DFT results

1. adsorbate-free Cu(100) surface, ordered monolayer of the thiol C10H5F17S (R-SH → RS* + ½ H2, R = 1H,1H,2H,2H-perfluorodecyl), coverage 2.25 molecules nm⁻², 1 per surface cell: BEEF-vdW on rev-vdW-DF2 geometries (remark: this kind of calculation missed its lab check; without the metal adatoms that real thiolates bind; such changes were mostly too negative) ΔΦ -0.76 eV
2. anatase-type TiO2 with a clean exposed (101) plane, ordered monolayer of the phosphonic acid C12H27O3P (R-PO(OH)2 → RPO3H* + H*, R = dodecyl, H* on a surface anion), coverage 2.58 molecules nm⁻², 1 per surface cell: r2SCAN+rVV10 on rev-vdW-DF2 geometries (remark: this kind of calculation missed its lab check; such changes were mostly too negative) ΔWF upon coating (vacuum-level offset, band bending not included) -1.34 eV